Simulation summary

3C-silicon carbide, gold substituting for silicon, 3C polytype, charge -2, spin 1/2, about Cs symmetry, nucleus: Si with 4 C at 1.81 to 1.90 Å, 4.99 Å from the atom with the most spin / HSE06 (remark: the isotropic part lacks core polarization) / principal ²⁹Si hyperfine value (smallest in size) -10.6 MHz / principal ²⁹Si hyperfine value (middle in size) -10.6 MHz / principal ²⁹Si hyperfine value (largest in size) -13.1 MHz